Simulation summary

Task: estimate the rigid-ion Morse (force field) result for B1 strontium monoxide (-1% uniaxial strain along [001]).
Answer: elastic strain energy 0.909 meV/atom and uniaxial normal stress (compression negative) -1.745 GPa

Task: estimate the PET-OMat-S+D3(BJ) (machine-learned potential) result for GeO6Si2 in C222, orthorhombic (+2% uniaxial strain along [100]).
Answer: elastic strain energy 2.113 meV/atom and uniaxial normal stress (compression negative) 2.351 GPa

Q: What does DFT (PBE) give for cobalt rhodium oxide in Fd-3m, cubic (-2.25% biaxial strain in the (001) plane, other dimensions held) (remark: doubtful)?
A: The elastic strain energy is 16.02 meV/atom.

Q: What does DFT-LDA give for ordered W0.5Mo0.5O3 in Pmm2, orthorhombic (-4.5% biaxial strain in the (001) plane)?
A: The elastic strain energy is 78.16 meV/atom and the average of the two in-plane principal stresses (tension taken as positive) is -18.41 GPa.

Q: What does rigid-ion Morse (force field) give for monoclinic lithium zirconium oxide in C2/c, monoclinic (+1% biaxial strain in the (001) plane)?
A: The elastic strain energy is 1.259 meV/atom and the average of the two in-plane principal stresses (tension taken as positive) is 1.944 GPa.

Task: estimate the PBE+D3(BJ) result for δ-Sb2Te (-1% biaxial strain in the (0001) plane).
Answer: elastic strain energy 1.585 meV/atom and average of the two in-plane principal stresses (tension taken as positive) -0.754 GPa

Q: What does MACE-MPA-0 (machine-learned potential) give for SnSiO4 in Cmmm (+3% biaxial strain in the (010) plane)?
A: The elastic strain energy is 36.03 meV/atom and the average of the two in-plane principal stresses (tension taken as positive) is 17.51 GPa.

Q: What does PBEsol+D3(BJ) give for a two-dimensional (2D) nanosheet of BiSbTe3 (+0.5% biaxial strain in its plane)?
A: The elastic strain energy is 0.332 meV/atom and the average in-plane stress (tensile positive) is 0.380 N/m.

Q: What does DFT (PBE) give for Cd2STe in R3m (+2% uniaxial strain along [1-100])?
A: The elastic strain energy is 1.570 meV/atom and the uniaxial normal stress (compression negative) is 0.814 GPa.

Task: estimate the DFT (PBE) result for lanarkite-type lead oxymolybdate (+2% uniaxial strain along [010], other dimensions held).
Answer: elastic strain energy 1.105 meV/atom and uniaxial normal stress (compression negative) 1.092 GPa

Q: What does DFT (PBE) give for 4H-carborundum (+1.5% biaxial strain in the (0001) plane)?
A: The elastic strain energy is 8.193 meV/atom and the average of the two in-plane principal stresses (tension taken as positive) is 8.172 GPa.

Q: What does MACE-MPA-0+D3(BJ) (machine-learned potential) give for ordered MgSn0.5Si0.5N2 in I-4, tetragonal (-3% biaxial strain in the (100) plane)?
A: The elastic strain energy is 13.55 meV/atom and the average of the two in-plane principal stresses (tension taken as positive) is -6.053 GPa.